Within MACE-MPA-0 (machine-learned potential), YTiSO6 (space group P312) is found to have a formation enthalpy of -2.34 eV per atom.
Within r2SCAN+rVV10, In<sub>4</sub>Te<sub>2</sub>SeS (space group P3m1) (-0.5% uniaxial deformation along [11-20]) is found to have a computed E<sub>g</sub> (direct) of 0.332 eV.